DFT results

* Ca3Ag4Si4 (Immm, orthorhombic): r²SCAN single-crystal elastic constant C44 40.5 GPa, single-crystal elastic constant C55 26.9 GPa, single-crystal elastic constant C66 34.4 GPa
* NbFe (R-3m): r²SCAN mean Bader basin volume V_Bader of Nb 15.9 Å^3, mean Bader basin volume V_Bader of Fe 13.6 Å^3
* Y2Ni4In3 (Cmce): r²SCAN ρλ product along the least favorable axis 21.0 ×10⁻¹⁶ Ω m²
* Cd2OS (Pnma, orthorhombic): r²SCAN mh* along b 0.27 mₑ, m*h,∥c 3.6 mₑ, mh* along a 30 mₑ
* MoNiSi (Pnma, orthorhombic): r²SCAN PDOS(EF) of molybdenum 4d orbitals per eV per atom of Mo 0.98, PDOS(EF) of nickel 3d orbitals per eV per atom of Ni 0.50, PDOS(EF) of silicon 3p orbitals per eV per atom of Si 0.098
* Er3Pt (Pnma): r²SCAN ρλ product along the least favorable axis 31.9 ×10⁻¹⁶ Ω m², transport spin polarization 1 %
* Rb2CoRh2S4 (Fmmm, orthorhombic): r²SCAN sulfur 3p occupation number per atom 4.6, barycentre of the filled part of the S 3p band referenced to the valence band edge Ev -3.84 eV
* Cu3SbS2 (C2/m, monoclinic): r²SCAN plasma frequency ωp 3.23 eV, rms band velocity at the Fermi level 3.83 ×10⁵ m/s, electrical resistivity times electron MFP 19.3 ×10⁻¹⁶ Ω m², min. plasma freq. 2.02 eV, ωp,max 3.99 eV, resistivity scaling figure of merit ρλ for the best axis 13.4 ×10⁻¹⁶ Ω m²